DFT results

DFT (PBEsol) gives the (100) face of Ti₂Cu₃Al in Cmmm, #65 (d_slab = 8.3 Å) a near-Fermi-level density of states (DOS, window half-width ≈ 0.2 eV) of 0.857 states/eV per atom, a spin polarisation in the vicinity of the Fermi level of 9.15 % and a largest on-site spin moment of 0.722 Bohr magnetons. MS1 predicts that the (110) face of Hf₂MoPd in P4/mmm, #123 (d_slab = 7.0 Å) (remark: doubtful: it includes the strain energy of another functional's geometry) has an E_surf of 2.19 J/m2. optB86b-vdW predicts that a neutral Al vacancy (next to 6 Al, 4 Ni and 4 Pt) in Pt3Ni2CuAl6 in Cmmm (24-atom cell, from the pure elements) (remark: doubtful: it includes the strain energy of another functional's geometry) has an energy of formation of 1.76 eV. r²SCAN+rVV10+SOC gives Pt substituting for Ir in MgIrZn2 in I4/mmm (1 in 9) a near-Fermi-level density of states (DOS, window half-width ≈ 0.4 eV) of 0.332 states/eV per atom. DFT (PBEsol) predicts that Ni3Cu in P4/mmm has an atomic volume of 10.6 Å3/atom. DFT (PBEsol) predicts that SrYPt₂P₂ in P3̄m1, #164 has a calculated bandgap energy of 0.00 eV. HISS predicts that the (11-20) surface of CsFeGaF6 in P312 (8.1 Å film) has a largest on-site spin moment of 3.628 Bohr magnetons. r²SCAN+SOC gives the (010) face of Y₂PtSi in Amm2, #38 (d_slab = 4.0 Å) an E_surf of 1.36 J/m2.